Calculated properties

In-Ga-Zn oxide (amorphous, 3:1:2 metal atomic ratio), O atom (bonded to 2 In and 2 Zn; 3.76 Å from the defect) at interstitial H (charge +1; as a hydroxyl; nearest metals In at 2.6 Å, In at 2.6 Å, In at 2.7 Å, In at 3.1 Å and In at 3.3 Å)
functional: DFT-r2SCAN
remark: such values missed their lab check; a learned potential made the glass
¹⁷O QCC (C_Q): -2.99 MHz
asymmetry parameter η of the electric field gradient tensor: 0.35

amorphous InGaZnO4, O atom (bonded to 2 In, 1 Ga and 1 Zn at 1.86 to 2.34 Å), defect-free, quenched sample 1
functional: DFT-r2SCAN
remark: such values missed their lab check; a learned potential made the glass
¹⁷O QCC (C_Q): -3.18 MHz
asymmetry parameter η of the electric field gradient tensor: 0.60

amorphous ternary oxide containing gallium and zinc in a mole ratio of 1 to 2, O atom (bonded to 1 Ga and 2 Zn at 1.80 to 1.94 Å) (the lower in coupling of 2 such), quenched structure 2, no defects
functional: r²SCAN with semicore states
remark: such values missed their lab check; a learned potential made the glass
¹⁷O QCC (C_Q): 4.99 MHz

amorphous ternary oxide containing indium and gallium in a mole ratio of 1 to 1, O atom (bonded to 2 In and 2 Ga; 3.14 Å from the defect) at interstitial H (charge +1; as a hydroxyl; nearest metals Ga at 2.5 Å, Ga at 2.6 Å, In at 2.7 Å, In at 3.0 Å and In at 3.0 Å)
functional: LAK on r²SCAN geometries
remark: such values missed their lab check; a learned potential made the glass
¹⁷O QCC (C_Q): 2.29 MHz

In-Ga-Zn oxide (amorphous, 2:1:1 metal atomic ratio), O atom (bonded to 2 In and 1 Ga; 2.76 Å from the defect) at an O vacancy holding two H (charge +2; as one H on metal and a hydroxyl; the missing O was bonded to 2 Ga and 1 Zn; nearest metals Ga at 1.8 Å, Ga at 1.9 Å, Zn at 2.1 Å, Ga at 2.5 Å and Ga at 3.7 Å)
functional: LAK on r²SCAN geometries
remark: such values missed their lab check; a learned potential made the glass
¹⁷O QCC (C_Q): 5.24 MHz

In-Ga-Zn oxide (amorphous, 1:2:1 metal atomic ratio), O atom (bonded to 2 In, 1 Ga and 1 Zn; 3.84 Å from the defect) at interstitial H (charge -1; as H on metal; nearest metals Zn at 1.6 Å, Ga at 1.8 Å, In at 3.1 Å, Ga at 3.2 Å and Ga at 3.2 Å)
functional: DFT-r2SCAN
remark: such values missed their lab check; a learned potential made the glass; usually not the lowest form at this charge
¹⁷O QCC (C_Q): 3.40 MHz
asymmetry parameter η of the electric field gradient tensor: 0.56

amorphous In-Ga-Zn oxide (In:Ga:Zn = 1:3:2), O atom (bonded to 1 Ga and 2 Zn; 3.91 Å from the defect) at interstitial H (charge +1; as a hydroxyl; nearest metals Ga at 2.3 Å, Zn at 2.4 Å, Zn at 2.7 Å, Zn at 2.7 Å and Ga at 3.2 Å)
functional: HSE06 on r²SCAN geometries
remark: such values missed their lab check; a learned potential made the glass
¹⁷O QCC (C_Q): 6.15 MHz

In-Ga-Zn oxide (amorphous, 3:2:1 metal atomic ratio), O atom (bonded to 1 In, 1 Ga and 1 Zn; 3.63 Å from the defect) at an O vacancy holding one H (charge -1; as H on metal; the missing O was bonded to 2 In and 1 Zn; nearest metals In at 2.0 Å, Zn at 2.3 Å, In at 2.5 Å, Ga at 2.8 Å and Ga at 3.4 Å)
functional: LAK on r²SCAN geometries
remark: such values missed their lab check; a learned potential made the glass; it may ionize in a larger cell; metals trap two of the electrons, and in HSE06 such forms are almost never as stable as charge +1; the sign means little, as η is near 1
¹⁷O QCC (C_Q): 3.12 MHz